Computed values

hydroxylated m-ZrO2(-111) at a bridging OH coverage of 4.5 nm⁻², surface Zr atom (bonded to 6 O, and to O of the adsorbate; 1.2 Å below the adsorbate-free surface's top heavy atom) beside adsorbed atomic O, adsorbed at a surface density of 0.75 × 10¹⁴ per cm²
functional: HSE06 ΔSCF on r2SCAN+rVV10 geometries
remark: its lab check passed, but had no case like this; a bond of the surface opens; less sure for a transition metal in a compound
XPS chemical shift of Zr 3d5/2 from the substrate component: 0.54 eV